Calculated properties

Q: What does r2SCAN give for tetragonal Mo<sub>5</sub>Nb<sub>2</sub> in I4/mmm?
A: The density of states within about 0.2 eV of the Fermi level is 0.508 states/eV per atom.

Q: What does PBEsol give for Ti2Zr2O in P4/mmm (-1.6% biaxial strain in the (110) plane)?
A: The density of states within about 0.2 eV of the Fermi level is 1.127 states/eV per atom, the energy relative to the unstrained cell is 6.073 meV/atom and the mean in-plane stress, positive in tension is -3.674 GPa.

Q: What does r2SCAN+rVV10 give for Y3Lu3Ta2O14 in C2 (+1.2% shear strain between [010] and [001])?
A: The hole mass (harmonic mean over directions) is 1.765 m_e.

Q: What does PBEsol give for tetragonal GaAl<sub>2</sub>P<sub>2</sub>As in I4mm?
A: The volume is 16.9 Å³/atom.

Task: estimate the HSE06 result for monoclinic Zn<sub>5</sub>HgSTe<sub>3</sub>Se<sub>2</sub> in Pm.
Answer: density 5.779 g/cm³, mean distance to the nearest neighbour 2.516 Å, lattice constant a 7.290 Å, lattice constant b 4.202 Å, lattice constant c 10.32 Å and β of the conventional cell 90.29 °

Task: estimate the r2SCAN result for monoclinic IrPd<sub>2</sub>CoGe<sub>8</sub> in C2 (at 6 GPa).
Answer: volume 15.6 Å³/atom

Q: What does PBEsol give for Sc2MnTeO8 in Cmmm (no spin)?
A: The volume is 11.1 Å³/atom.

Q: What does evGW@r2SCAN give for orthorhombic BiLi<sub>9</sub>Sb<sub>2</sub> in Immm (remark: doubtful: the k-mesh, or the interpolation on it, may be too coarse)?
A: The calculated band gap is 1.17 eV.

Task: estimate the BEEF-vdW result for monoclinic AuOF in C2/m (remark: doubtful: it includes the strain energy of another functional's geometry).
Answer: formation energy -0.27 eV/atom

Task: estimate the r2SCAN result for tetragonal Sn<sub>4</sub>ZnPt<sub>3</sub>La<sub>2</sub> in P-4m2 (+3% biaxial strain in the (001) plane).
Answer: volume 23.3 Å³/atom

Q: What does LDA give for monoclinic HfS<sub>3</sub> in P2<sub>1</sub>/m (-3% uniaxial strain along [100])?
A: The calculated band gap is 0.82 eV.
Experimentally, unstrained HfS3 (ZrSe3 type, P21/m) has an optical gap of 2.8 eV (optical absorption).

Q: What does HSE06+D3 give for TiP2O6F2 in P-3 (at 0.5 GPa)?
A: The change in volume is -2.141 %.

Task: estimate the PBEsol result for Zn2SnO4 in C2/m.
Answer: volume 12.5 Å³/atom

Q: What does PBEsol give for orthorhombic CoRu<sub>4</sub>Mo<sub>3</sub> in Cmm2?
A: The elastic Debye temperature is 468.7 K.

Task: estimate the optB86b-vdW result for orthorhombic TaHf<sub>3</sub>SiGe in Aem2.
Answer: density of states within about 0.4 eV of the Fermi level 0.419 states/eV per atom

Task: estimate the PBEsol result for cubic SnPb<sub>6</sub>O<sub>8</sub> in Fm-3m.
Answer: volume 17.8 Å³/atom